DFT results

- bare W(110) versus amorphous Si3N4 with 4.3 NH2 and 4.3 NH per nm², initial uptake of SiH2I2 after the inhibitor aniline (100 Pa; a layer with a one-molecule gap in each cell wherever it stays), precursor at 10 Pa: transition-state theory on optB88-vdW//r2SCAN+rVV10 (no better than guessing on published processes) (remark: r2SCAN+rVV10 missed its lab check on sticking probabilities; first steps on ideal surfaces, not a film's selectivity; one patch of a glass that a learned potential made; the slab has a lower form; this approach missed its lab check on selectivity; uptake on W(110) may be too high) log10 of the uptake selectivity for W(110) over Si3N4 (ratio of rates) at 250 °C 1.0, log10 of the uptake selectivity for W(110) over Si3N4 (ratio of rates) at 400 °C 2.1, log10 of the uptake selectivity for W(110) over Si3N4 (ratio of rates) at 550 °C 2.7